DFT results

Crystal  Space group  expt.  Functional  Remark  Result
rhenium(0001) deposited on scandium oxide (110) (bixbyite type)  -  -  r2SCAN+rVV10  -  spacing 1.89 Å
rhombohedral gallium oxide (0001) with a tetragonal titanium aluminide (101) overlayer  -  -  r2SCAN+rVV10 with HSE06 band edges  this method failed a lab check: a barrier's change between two metals on one substrate  electron barrier 0.706 eV; hole barrier 3.93 eV
F-43m GaN(100) on F-43m ZnTe(100), fit 2  -  -  r2SCAN+rVV10  -  work of separation 1.90 J/m²; shortest distance across 1.89 Å; interface dipole -0.511 eV
cubic YNiSb(100) with a cubic titanium nitride (100) overlayer  -  -  r2SCAN+rVV10 with HSE06 band edges  this method failed a lab check: a barrier's change between two metals on one substrate  electron barrier 0.164 eV; hole barrier 0.237 eV
Fm-3m Ag(100) on Fd-3m ZnAl2O4(100), fit 3  -  -  r2SCAN+rVV10  -  shortest distance across 2.27 Å; interface dipole -1.76 eV
α-In2Se3 monolayer (tetrahedral indium down)/iridium(111)  -  -  r2SCAN+rVV10  -  unrelaxed work of separation 0.966 J/m²; spacing 2.39 Å; work function of the contact 5.64 eV; change of vacuum level on adding the sheet 0.328 eV
Zr3Mo on an amorphous alumina substrate  -  -  r²SCAN  a learned potential made the glass; this method failed a lab check: effective work function on HfO₂  effective work function 3.77 eV
cubic tantalum nitride (100) on a hexagonal carbon(0001) substrate, fit 2  -  -  r2SCAN+rVV10  -  work of separation 0.631 J/m²; shortest distance across 2.97 Å; contact potential -1.19 eV
gallium germanium telluride/indium monoselenide bilayer  -  -  r2SCAN+rVV10  -  binding energy 12.1 meV/Å²; spacing 3.66 Å; interface dipole -0.123 eV
trigonal platinum disulfide (0001)/tetragonal copper gallium sulfide (101)  -  -  r2SCAN+rVV10 with HSE06 band edges  -  valence offset (film less substrate) -0.0236 eV; conduction offset (film less substrate) -1.01 eV
junction between ZnxCd1−xSe (x = 0.4375) and Zn0.625Cd0.3125Mg0.0625Se (substrate: InP(001))  -  -  HSE06 with spin–orbit coupling  -  electron barrier from the first layer into the second 0.228 eV; hole barrier from the first layer into the second 0.00378 eV; computed first layer's gap 1.68 eV; computed second layer's gap 1.92 eV
orthorhombic calcium chloride (110)/tetragonal lanthanum copper oxysulfide (101)  -  -  r2SCAN+rVV10 with HSE06 band edges  -  valence offset (film less substrate) -2.09 eV; conduction offset (film less substrate) 2.10 eV
tetragonal manganese dioxide (110) on a cubic zinc selenide (110) substrate  -  -  r2SCAN+rVV10  -  work of separation 0.447 J/m²; shortest distance across 1.98 Å; interface dipole 1.29 eV
TiN on CdSe(10-10)  -  -  r²SCAN  -  interface energy 1.40 J/m²
cubic SrPd2(111) on a cubic aluminum(111) substrate  -  -  r2SCAN+rVV10  -  work of separation 2.25 J/m²; shortest distance across 2.49 Å; contact potential -1.26 eV
P21/c MoO2(010) on Fm-3m Li2S(110), fit 2  -  -  r2SCAN+rVV10  -  shortest distance across 1.77 Å; interface dipole 0.509 eV
hexagonal nickel arsenide (10-10) on an orthorhombic BiGaO3(001) substrate  -  -  r2SCAN+rVV10  -  shortest distance across 1.82 Å; interface dipole 0.614 eV
cubic strontium oxide (100) with a tetragonal Ti5Te4(110) overlayer  -  -  r2SCAN+rVV10 with HSE06 band edges  this method failed a lab check: a barrier's change between two metals on one substrate  electron barrier 1.15 eV; hole barrier 3.62 eV
In0.125Ga0.875As/GaAs0.8125P0.1875 on GaAs(001)  -  -  HSE06 with spin–orbit coupling  -  electron barrier from the first layer into the second 0.249 eV; hole barrier from the first layer into the second 0.121 eV; computed first layer's gap 1.09 eV; computed second layer's gap 1.46 eV
junction between aluminum arsenide and zinc selenide (substrate: GaAs(110))  -  the interface of AlAs with ZnSe: valence band offset 0.2 eV (in size, (001) face, Se-rich interface)  HSE06 with spin–orbit coupling  -  hole barrier from the first layer into the second 0.528 eV; computed first layer's gap 1.97 eV; computed second layer's gap 2.32 eV
Mg2CrIr5B2  P4/mbm  -  r²SCAN  -  shear modulus 118 GPa; Young's modulus 302 GPa
cubic aluminum antimonide (110) on a monoclinic arsenic triselenide (010) substrate  -  -  r2SCAN+rVV10  -  work of separation 0.441 J/m²; shortest distance across 2.52 Å; interface dipole 0.0905 eV
tetragonal Mn3Co4Ge  I4/mmm  -  r²SCAN  -  magnetic moment 1.63 μB/atom
LaSnBi  Cmcm  -  GGA-PBEsol  -  density 8.60 g/cm³; energy above competing phases 2 meV/atom; states at Fermi level 0.41 per eV per atom